gas-phase reaction GeEt4 + H2S → GeEt3(SH) + C2H6 | PBE0-D3(BJ) (remark: not checked against measurements; the barrier from the reactants' complex may be much higher) | activation enthalpy at 298 K (one step, from separated reactants) 177.1 kJ/mol | activation entropy at 298 K and 1 bar (one step, from separated reactants) -145 J/(mol K)
amorphous SiO2 film surface with an areal OH density of 4.1/nm², reaction Mo(cht)(CO)3 → Mo(cht)(CO)2* + CO (Mo(cht)(CO)3 = tricarbonyl(cycloheptatriene)molybdenum) at a full inhibitor layer of bis(dimethylamino)dimethylsilane (bound by SiMe2(NMe2)2 + H* → SiC4H12N* + C2H7N; 2.1 per nm²), less one molecule per cell,, 1.45 nm² cell, gas at 10 Pa | transition-state theory on rev-vdW-DF2//r2SCAN+rVV10 (remark: not checked against measurements; one patch of a glass that a learned potential made; the reference layer relaxed to a lower form; the separated products may be too high; the slab has a lower form; with estimated vibrations) | Arrhenius activation energy of desorption of the gaseous product (250 °C) 0.41 eV | log10 of the rate constant of desorption of the gaseous product in s⁻¹ (250 °C) 9.6
gaseous MoBr4, 10 Pa in 100 Pa of N2 | r2SCAN-D4//PBE0-D3(BJ) (remark: not checked against measurements; a ground state's spin is unsure) | log10 of the equilibrium fraction of formula units that are monomers (100 °C) 0.0 | log10 of the equilibrium fraction of formula units that are monomers (200 °C) 0.0 | log10 of the equilibrium fraction of formula units that are monomers (300 °C) 0.0 | log10 of the equilibrium fraction of formula units that are monomers (400 °C) 0.0
transition state of the gas-phase silylation Mo(N(CH3)2)4 + SiH4 → Mo(N(CH3)2)3(SiH3) + HN(CH3)2, singlet path | ωB97X-V | magnitude of the imaginary frequency 1316 cm-1 | Mo-H distance (additional bond between the two reactants) 2.04 Å | Mo-H Mayer bond order (additional bond between the two reactants) 0.19 | total Hirshfeld charge on the first reactant's atoms 0.18 e
surface reaction AlH(CH3)2* + Ti(CH3)Cl3* → AlH(CH3)2Cl* + Ti(CH3)Cl2* on the Al-terminated γ-TiAl(110) surface | rev-vdW-DF2 (remark: this method puts whole depositions too far uphill; a bond is so stretched that an adsorbate may be little more than its pieces) | reaction energy (each species adsorbed separately) 0.36 eV
ferroelectric Pca2_1 HfO2(001) film sandwiched between N-terminated NbN(111) electrodes under short-circuit conditions, 8 cation planes thick, rock-salt NbN strained to fit the film, abrupt single-domain model, polarization counted from cubic fluorite | r2SCAN+rVV10 (remark: the same calculation in HSE06 missed its lab check; an electrode reconstructed) | electron barrier (interface that the polarization points away from) 3.06 eV | electron barrier (interface that the polarization points toward) 4.09 eV | hole barrier (interface that the polarization points away from) 2.01 eV | hole barrier (interface that the polarization points toward) 0.99 eV
amorphous 1:3:6 indium-gallium-zinc oxide, Ga atom (neighbours O at 1.80, 1.83, 1.88 and 1.90 Å; nearest metal Zn at 3.11 Å; 4.53 Å from the defect) at an O vacancy (charge +1; the missing O was bonded to 1 Ga and 3 Zn; nearest metals Zn at 1.7 Å, Zn at 2.0 Å, Zn at 2.6 Å, Ga at 2.7 Å and Ga at 3.4 Å) | LAK on r2SCAN geometries (remark: a learned potential made the glass; this form is never the stable one in HSE06) | net s spin on the atom (in its PAW sphere) 0.002 electrons | net p spin on the atom (in its PAW sphere) 0.003 electrons | net d spin on the atom (in its PAW sphere) 0.001 electrons
PbTe (Fm-3m, #225), coherent (111) twin boundary with cations at the boundary plane, repeated every 30 Å | r2SCAN meta-GGA (remark: not checked against measurements; a shift away from the gap comes only from the repetition) | calculated band gap narrowing 0.049 eV | valence band edge relative to the perfect crystal's -0.032 eV | conduction band edge relative to the perfect crystal's -0.080 eV
zinc-blende GaAs (F-43m), Be on Ga's site, charge -1, no free-carrier scattering, 1e20 defects/cm³ | r2SCAN + T-matrix and Boltzmann transport (remark: this method missed its lab check on dopants that give free carriers; the defect's scattering is probably a little low) | lattice thermal conductivity at 300 K (free paths limited by boundaries to 20 nm) 6.07 W/(m K) | lattice thermal conductivity at 300 K (free paths limited by boundaries to 100 nm) 12.7 W/(m K) | lattice thermal conductivity at 300 K (free paths limited by boundaries to 1000 nm) 23.4 W/(m K)
a-InGaZnO4 cooled at a rate of 270 × 10¹² K/s, O atom (bonded to 1 In and 2 Ga at 1.84 to 2.14 Å), defect-free, quenched sample 2 | HSE06 on r2SCAN geometries (remark: such values missed their lab check; a learned potential made the glass) | quadrupole coupling C_Q of ¹⁷O 5.29 MHz
bare Al(111), Si atom (in C3H9Si; bonded to 3 C, and to Al of the surface) of the adsorbed product of the step SiMe3(NMe2) → SiMe3* + NMe2*, coverage 0.91 per nm² | RPBE ΔSCF on r2SCAN+rVV10 geometries (remark: not checked against measurements; the product may have lower forms) | core-level Si 2p3/2 binding-energy shift (relative to Si bonded to N and 3 C in gaseous SiMe3(NMe2), after adding the adsorbate-free surface's work function) -2.48 eV
Si(100)(2×1)-Cl, one Cl atop each dimer atom, etch step (*Si)SiCl3 → *SiCl + SiCl2(g) (SiCl2 leaving; once the site has reacted with 2 HCl), 1.18 nm² cell | HSE06-D3(BJ)//r2SCAN+rVV10 (remark: r2SCAN+rVV10 missed its lab check on desorption; includes the strain of a crowded layer) | reaction energy (to the separated products) 1.51 eV | desorption energy of the gaseous product 0.54 eV
CH2CCH2* → CH2CCH* + H* on the Al-terminated RuAl(100) surface | RPBE//rev-vdW-DF2 | activation barrier from the adsorbed reactant 1.41 eV | energy of the transition state relative to the gas-phase reactant 0.28 eV
EtSH adsorbed on fluorinated β-Ga2O3(010), with 2.9 terminal F and 8.7 bridging F per nm², coverage 0.73 per nm², intact | r2SCAN+rVV10 (remark: the surface is metastable, as it has a lower form; a bond of the surface opens) | deformation energy of the surface 0.81 eV | deformation energy of the adsorbate 0.04 eV | interaction energy of the deformed adsorbate and surface -2.56 eV | nonlocal dispersion term of the adsorption energy -0.28 eV
amorphous Ga-Zn oxide (Ga:Zn = 1:5), O atom (neighbours Ga at 1.81 Å (which has 5 O), Ga at 1.83 Å (4 O), Zn at 1.92 Å (4 O); 3.01 Å from the defect) at an O vacancy holding one H (charge -1; as H on metal; the missing O was bonded to 2 Ga and 1 Zn; nearest metals Ga at 1.7 Å, Zn at 1.8 Å, Ga at 2.5 Å, Zn at 3.1 Å and Zn at 3.3 Å) | r2SCAN ΔSCF (remark: not checked against measurements; a learned potential made the glass; metals trap two of the electrons, and in HSE06 such forms are almost never as stable as charge +1; without the cell's charged background, about 0.2 eV higher per unit of positive charge) | core-level O 1s binding-energy shift (relative to its element's mean in the defect-free film) -0.36 eV
bare Cu(111) surface, surface Cu atom (bonded to 9 Cu, and to O of the adsorbate; 0.1 Å above the adsorbate-free surface's top heavy atom; one of 3 alike) beside reacted N2O (split into N2 (on Cu) and O (on Cu)), coverage 1.14 per nm² | RPBE ΔSCF on r2SCAN+rVV10 geometries (remark: other products may be lower) | core-level Cu 2p3/2 binding energy (from the Fermi level, calibrated to one measured line) 932.45 eV | core-level Cu 2p3/2 binding-energy shift (relative to the substrate's own line) -0.36 eV
amorphous Al2O3 film surface with an areal OH density of 7.2/nm², reaction O-H* + SiMe(NMe2)3 → O-SiMe(NMe2)2* + HNMe2 (SiMe(NMe2)3 = tris(dimethylamino)(methyl)silane), 1.11 nm² cell | ωB97M-V//r2SCAN+rVV10 (remark: not checked against measurements; one patch of a glass that a learned potential made; the slab has a lower form) | reaction energy (from the separated reactants to the separated products) -1.28 eV
tetragonal (P42/nmc) ZrO2 co-doped with 12.5 at.% Y and 6.25 at.% Mo (cation basis), stress-free, one quasi-random Zr26Y4Mo2O64 cell | r2SCAN+rVV10 (remark: not checked against measurements; the tetragonal cell is distorted, and is tetragonal only on average) | mean optical permittivity 5.07
CaMgPd (Pnma), r2SCAN structure, axes b < a < c | HSE06 hybrid DFT | mean Fermi velocity 8.01 ×10⁵ m/s
Rh (Fm-3m, #225), one sulfur atom captured by a single vacancy, vacancies in equilibrium, under 1 bar of S2, if no compound forms | r2SCAN meta-GGA (remark: not checked against measurements) | log10 of the solubility in S atoms per host atom (100 °C) -8.8 | log10 of the solubility in S atoms per host atom (400 °C) -6.4 | log10 of the solubility in S atoms per host atom (800 °C) -5.2
gaseous SeI4, name: selenium tetraiodide | ωB97X-D3(BJ) | shortest Se-I distance (center to ligand) 2.479 Å | longest Se-I distance (center to ligand) 2.718 Å | smallest I-Se-I angle 92 degrees | largest I-Se-I angle 173 degrees
loss of H⁺ from the monoanion C4H6NO4⁻ to form the dianion C4H5NO4²⁻ in water, ligand, in any protonation state: iminodiacetate | r2SCAN-D4/SMD//B3LYP-D4 with 12 explicit outer waters (remark: the method's mean absolute error on like measurements is 2.0 log units; a structure keeps a stray imaginary mode) | pKa at 25 °C 7.4
rhombohedral perovskite LaAlO3, H_i, in its lowest form at each charge | DD-r2SCAN (remark: rough, as the host's stress is far from linear; not checked against measurements) | relaxation volume (charge -1, Fermi level at the valence band top) 6.1 Å³ | relaxation volume (charge -1, Fermi level at the conduction band bottom) 7.5 Å³ | slope of the formation energy with tensile biaxial strain in the (001) plane (charge -1, Fermi level at the valence band top) -64 meV/% | slope of the formation energy with tensile strain under uniaxial stress along [100] (charge -1, Fermi level at the valence band top, minimum over orientations) -145 meV/% | slope of the formation energy with tensile strain under uniaxial stress along [100] (charge -1, Fermi level at the valence band top, maximum over orientations) 59 meV/%
the reaction SiHI* → SiH* + I* on Si-terminated TaSi2(10-12) | rev-vdW-DF2 | Si-I distance in the transition state (breaking bond) 2.71 Å | magnitude of the transition state's imaginary frequency (rigid slab) 30 cm-1 | net Bader charge on the adsorbate in the transition state -0.24 e | zero-point correction to the forward barrier 0.01 eV